PBEsol gives diffusion of the interstitial O along the coincidence interface of Si-terminated CoSi2(111) with Ru(0001) (coincidence lattice with 7:13 surface cells, θ = 5.2°, ε(Ru) = 2%, 2%) (remark: the same calculation in r2SCAN missed its lab check; an idealized interface) a segregation energy from the same defect in bulk CoSi2 (negative if bound) of -0.77 eV.

RPBE gives diffusion of the pair of substitutional S and a vacancy on Co sites along the Σ11 (113)[1-10] symmetric tilt grain boundary in fluorite CoSi2 (remark: not checked against measurements; not relaxed in its magnetic state) a segregation energy from the same defect in bulk CoSi2 (negative if bound) of -2.16 eV.

RPBE gives diffusion of the interstitial H along the coincidence interface of Si-terminated CoSi2(111) with N-terminated WC-type TaN(0001) (7:12 surface unit cells, twist angle 10.9°, in-plane strain in TaN of -2.2% and -2.2%) (remark: the same calculation in r2SCAN missed its lab check; an idealized interface; a lower structure may exist; the clean interface may be only metastable) a segregation energy from the same defect in bulk CoSi2 (negative if bound) of -0.98 eV.